Simulation summary

| Compound | System | Functional | Remark | Result |
|---|---|---|---|---|
| isolated slab with 4 metal-atom layers built from bulk P21/c Hf₀.₅Zr₀.₅O₂ in the (001) orientation | alternate-plane Hf/Zr ordering, with in-plane lattice relaxation, areas of the bulk-truncated slab, bare surfaces | PBEsol on r2SCAN+rVV10 geometries | not checked against measurements; the film left that phase as it relaxed, and what it became depends on the search | excess energy per surface area (mean of both faces, relative to the crystal) 1.014 J/m²; energy relative to the bulk monoclinic (P21/c) phase 420.9 meV per cation; magnitude of the difference between its faces' vacuum levels 0.00 eV |
| a free-standing (101) film of 6 cation layers cut from polar orthorhombic (Pmn21) HfO2 | indexed on a 3.4 × 5.1 × 3.8 Å cell, bare, faces named by its polarization as cut | r2SCAN on r2SCAN+rVV10 geometries | not checked against measurements; the film left that phase as it relaxed, and what it became depends on the search | excess energy per surface area (mean of both faces, relative to the crystal) 1.304 J/m²; energy relative to the bulk monoclinic (P21/c) phase 479.6 meV per cation; vacuum level at the polarization's positive face minus that at its negative face 0.00 eV |
| t-ZrO₂ (101) slab in vacuum (P42/nmc, 2 cation layers) | indexed with a = 3.6 Å, b = 3.6 Å, c = 5.2 Å, slab cell relaxed in plane, per-area values normalized to the as-cut area, no adsorbates | one-shot HSE06 on r2SCAN+rVV10 orbitals and geometries | not checked against measurements; the film left that phase as it relaxed, and what it became depends on the search | excess energy per surface area (mean of both faces, relative to the crystal) 0.745 J/m²; energy relative to the bulk monoclinic (P21/c) phase 625.0 meV per cation |